Calculated properties

## ordered Mg0.5Zn0.5Se, slab model of the (11-20) surface, approximately 8 Å thick, with Te on the outermost Se sites
GGA-PBE results
valence band maximum below the vacuum level: 5.93 eV

## ilmenite-type MgSiO3, (0001)-oriented surface, 13.7 Å thick film
GGA-PBEsol results
valence band maximum below the vacuum level: 5.15 eV

## hexagonal ordered GaTe0.5Se0.5 in P63mc, no. 186, 2D sheet, 3-layer
PBE+D3(BJ) results
remark: doubtful
valence band maximum below the vacuum level: 5.43 eV

## rhombohedral ordered GaSe0.5S0.5 in R3m, no. 160, 2D sheet, 2-layer
PBE+D3(BJ) results
remark: doubtful
valence band maximum below the vacuum level: 5.41 eV

## ordered AlTe0.5Se0.25S0.25, 2D sheet
PBE+D3 results
valence band maximum below the vacuum level: 5.57 eV

## tetragonal ZnO in P42/mnm, no. 136, (100)-oriented surface, 11.0 Å thick film
HSE06@PBE results
valence band maximum below the vacuum level: 7.22 eV
experiment: ZnO (P63mc): ionisation energy 7.82 eV (photothreshold)

## Si, (001)-oriented surface, H-terminated 21.7 Å slab
PW91 results
valence band maximum below the vacuum level: 4.85 eV

## Sc2GaN3 in Cmc21, (100) surface, 10.7 Å film
r²SCAN results
valence band maximum below the vacuum level: 3.09 eV

## InP, (110)-oriented surface, 8.4 Å thick film
HSE06@PBE results
valence band maximum below the vacuum level: 5.63 eV
experiment: ionisation energy 5.69 eV (zincblende, (110) face, 300 K, photoemission)

## monoclinic Al6As5P in Cm, no. 8, (010)-oriented surface, 18.1 Å thick film
PBE+D3(BJ) results
valence band maximum below the vacuum level: 5.26 eV

## rhombohedral AgScS2 in R3m, no. 160, (11-20)-oriented surface, 3.8 Å thick film
HSE results
valence band maximum below the vacuum level: 6.49 eV

## hexagonal MoSSe in P63mc, no. 186, 2D sheet, 1 monolayer
LDA results
remark: doubtful
valence band maximum below the vacuum level: 6.25 eV

## HfZrO4 in Pc, (010) surface, 15.1 Å film
LDA results
valence band maximum below the vacuum level: 7.21 eV

## trigonal In2GaP2Sb in P3m1, no. 156, (11-20)-oriented surface, 4.3 Å thick film
GGA-PBEsol results
valence band maximum below the vacuum level: 5.21 eV

## trigonal WSSe in P-3m1, no. 164, 2D sheet, 4-layer
vdW-DF-cx results
valence band maximum below the vacuum level: 4.57 eV

## zinc-blende AlP in F-43m, no. 216, (110)-oriented surface, 5.8 Å thick film
GGA-PBE results
valence band maximum below the vacuum level: 5.58 eV